Computed values

DFT (r2SCAN) run on Gd12Co6Pb (Im-3) finished: density ρ = 8.56 g/cm³, energy above the lowest-energy combination of other phases = 8 meV per atom, crystal binding energy relative to isolated atoms = 4.33 eV per atom, DOS(EF) = 0.44 per eV per atom
DFT (r2SCAN) run on tetragonal intermetallic Zr2AuBe2 (No. 127) finished: magnetic moment = 0.00 μB per atom
r2SCAN+rVV10 run on (-111)-oriented triclinic Au2BrCl3 surface (No. 2) finished: γ_surf = 0.21 J/m2
AFQMC on cohesion (with the RPA's size correction) run on tetragonal cadmium gallium aluminum selenide (CdGaAlSe4) (No. 82) finished: AFQMC cohesive energy = 3.455 eV per atom, relative correlation contribution to the cohesive energy = 40 %